Calculated properties

Calculations on rocksalt YN with r²SCAN yield a surface energy weighted by Wulff facet area fractions of 1.13 J/m^2, an area fraction of the dominant facet family in the Wulff shape of 100 %, a flatness of the crystal's equilibrium form of 1, an elongation of the Wulff polyhedron of 1, a sphericity of the equilibrium crystal shape of 0.81 and a nanoparticle formation energy (size 5 nm) of -1.805 eV/atom.
With r2SCAN+rVV10, we obtain for PoS in P4_2/mmc, No. 131 a net magnetization of 0.0 μ_B/atom.
Calculations on the point defect H_i in MgSb2 in Immm, No. 71 with r2SCAN+rVV10 yield a binding energy of a single interstitial H atom of -0.67 eV, a volume occupied by a single inserted H atom of 4.9 Å³ and a ΔM_tot of the cell on adding one H atom of 0.00 μ_B.
With r²SCAN, we obtain for BaPtAl3 in I4mm, No. 107 a volume of 22 Å³/atom.